Simulation summary

Calculations on the band of the scissor of SiH2 bonded to two Ge (one mode per cell) at the reacting site after the step SiH2(g) → SiH2* (at neighbouring atoms of two dimers in one row (bare Ge and bare Ge)) on clean Si(001)-(2×1) surface (2.4 nm² cell) with PBEsol (remark: the product may have lower forms) yield a band position (harmonic approximation) of 856 1/cm.

With LC-ωPBE-D3(BJ)/SMD//B3LYP-D4, we obtain for the aqueous cleavage of the Si-Si bond of SiH3-SiH3 (a cluster model of silicon) by water (helped by NH3) (3 further explicit waters, etchant at 1 mol/L, associative path) (remark: this method missed its lab check) a Gibbs free energy of the reactant complex relative to the separated reactants at 25 °C of 27.8 kJ mol⁻¹, a first transition-state free energy with respect to infinitely separated reactants (silicon–oxygen bond formation and hydrogen transfer, 25 °C) of 75.9 kJ mol⁻¹, a Gibbs free energy of the first intermediate (adduct) relative to the separated reactants at 25 °C of 71.0 kJ mol⁻¹, a Gibbs free energy of TS2 (Si–Si bond cleavage) relative to the separated reactants at 25 °C of 93.8 kJ mol⁻¹, a ΔG of the second intermediate vs. separated reactants (bond broken, new group bound to the center, 25 °C) of 77.9 kJ mol⁻¹ and a Gibbs free energy of TS3 (H transfer) relative to the separated reactants at 25 °C of 75.1 kJ mol⁻¹.